First-principles data

[G0W0@r2SCAN] AgTe3 (space group No. 139), start: r²SCAN: hot-electron lifetime at 2 eV (G0W0) = 6.6 fs, G0W0 electron inelastic mean free path at 2 eV = 6.6 nm, hot-hole lifetime at 2 eV (G0W0) = 5.0 fs, hot-hole inelastic mean free path λ_h at 2 eV from one-shot GW = 4.8 nm, G0W0 electron inelastic mean free path at 5 eV = 3.8 nm